intermetallic NbNiSn [F4̄3m], under 4.5 GPa
functional: DFT (PBEsol)
lowest optical phonon at the zone centre (negative if imaginary): 205.5 cm⁻¹

barium orthogermanate [I4/mmm], in the Ba₂SnO₄ lattice
functional: DFT (r2SCAN)
lowest optical phonon at the zone centre (negative if imaginary): -215.7 cm⁻¹
mean electronic relative permittivity: 4.095
long-wavelength refractive index (mean over directions): 2.024
birefringence (extraordinary less ordinary index): -0.082
lab value: unstrained Ba2GeO4 (orthorhombic, Pnma): refractive index = 1.83 (at 589 nm, least principal value)

ZnMnSn [P4/nmm]
functional: DFT (r2SCAN)
remark: not the ground state
lowest optical phonon at the zone centre (negative if imaginary): 80.11 cm⁻¹

AgAlSe2 [P3m1], +1.5% uniaxial strain along [1-100], other dimensions held
functional: DFT (r2SCAN)
lowest optical phonon at the zone centre (negative if imaginary): 38.13 cm⁻¹

intermetallic Ni₂PtCo [P4/mmm]
functional: EAM (force field)
lowest optical phonon at the zone centre (negative if imaginary): 150.6 cm⁻¹

intermetallic NbTaCr [Imma]
functional: hybrid DFT (HSE06)
lowest optical phonon at the zone centre (negative if imaginary): 99.81 cm⁻¹

intermetallic Mg₂ScPd₃ [P4/mmm]
functional: SG4
lowest optical phonon at the zone centre (negative if imaginary): 92.21 cm⁻¹

potassium lithium selenide KLiSe [P4/nmm], under 4.5 GPa
functional: DFT (PBEsol)
lowest optical phonon at the zone centre (negative if imaginary): 97.90 cm⁻¹
mean lattice thermal conductivity at 300 K: 7.357 W/(m K)
lattice thermal conductivity across the c axis at 300 K: 8.760 W/(m K)
lattice thermal conductivity along the c axis at 300 K: 4.551 W/(m K)
mean lattice thermal conductivity at 300 K with a single isotope of each element: 8.047 W/(m K)

lithium scandium nickel germanide LiScNiGe [F4̄3m]
functional: WC
lowest optical phonon at the zone centre (negative if imaginary): 201.5 cm⁻¹

intermetallic Hf₄FeNi [P4/mmm], in the Ti₄FeNi lattice
functional: PET-OMat-S (machine-learned potential)
lowest optical phonon at the zone centre (negative if imaginary): 71.00 cm⁻¹

Ti2IrN [R-3m]
functional: DFT (PBEsol)
lowest optical phonon at the zone centre (negative if imaginary): 113.3 cm⁻¹
resistivity from phonons at 300 K (in the basal plane): 19.84 μΩ cm
resistivity from phonons at 300 K (along c): 57.55 μΩ cm
electron-phonon coupling constant λ: 0.618
electrons' mean free path at 300 K: 3.462 nm

silver rhodium sulfide AgRhS₂ [P3̄m1], in the NaRhS₂ lattice
functional: r2SCAN+D3(BJ)-ATM
lowest optical phonon at the zone centre (negative if imaginary): 10.91 cm⁻¹

francium silver gallium fluoride Fr₂AgGaF₆ [Fm3̄m], +1.5% (111) biaxial strain, out-of-plane dimension fixed
functional: PET-MAD-S 1.6 (machine-learned potential)
lowest optical phonon at the zone centre (negative if imaginary): 55.94 cm⁻¹

CdZn₃Hg₂S₅Se [Cm], (001) in-plane biaxial strain of +2.4%
functional: DFT (PBEsol)
lowest optical phonon at the zone centre (negative if imaginary): 17.96 cm⁻¹

In₂Al₃As₃P₂ [Imm2], under 4 GPa
functional: DFT (r2SCAN)
lowest optical phonon at the zone centre (negative if imaginary): 52.65 cm⁻¹
mean electronic relative permittivity: 8.648
long-wavelength refractive index (mean over directions): 2.941

intermetallic Ca₂Bi₃ [Immm]
functional: DFT (PBEsol)
lowest optical phonon at the zone centre (negative if imaginary): 27.16 cm⁻¹